CoSi2 [Fm-3m], substitutional iridium on the cobalt site (IrCo) by PBEsol (remark: not checked against measurements) -> formation energy relative to that of Ir's most stable site (extreme Co-rich limit, where a native defect costs no energy) 0.00 eV, formation energy relative to that of Ir's most stable site (extreme Si-rich limit, where a native defect costs no energy) 0.00 eV, formation energy relative to that of Ir's most stable site (chemical potentials midway between their two extremes) 0.00 eV
adsorbed AlFI2 on Al/Co-terminated CoAl(110) by detailed balance with unit sticking on optB88-vdW//rev-vdW-DF2 (remark: the same calculation in rev-vdW-DF2 missed its lab check on binding energies; an adsorbate has partly split; some starts fell apart, so it may be short-lived) -> log10 of the desorption rate constant in s⁻¹ (200 °C) -17.0, log10 of the desorption rate constant in s⁻¹ (300 °C) -11.0, log10 of the desorption rate constant in s⁻¹ (400 °C) -6.9
reaction Co(acac)2* → Co(CH3C(O)CHC(CH2)O)(acac)* + H* on Co/Si-terminated CoSi(100), acac: acetylacetonate by optB88-vdW//rev-vdW-DF2 (remark: the same calculation in rev-vdW-DF2 missed its lab check) -> activation barrier from the adsorbed reactant 0.72 eV, energy of the transition state relative to the gas-phase reactant -2.31 eV
reaction Ru(Me-amd)2(CO)2(g) + SiCl4(g) → RuSi(s) + 2 CH3NCCH2(g) + 1/4 C2H4(g) + 3/2 HCN(g) + 2 CO(g) + 4 HCl(g) + 1/2 NH3(g), Me-amd: N,N'-dimethylacetamidinate by rev-vdW-DF2 (remark: this method missed its lab check, putting depositions too far uphill) -> electronic reaction energy 9.74 eV, reaction free energy with each gas at 1 bar (200 °C) 2.95 eV, reaction free energy with each gas at 1 bar (300 °C) 1.72 eV, reaction free energy with each gas at 1 bar (400 °C) 0.49 eV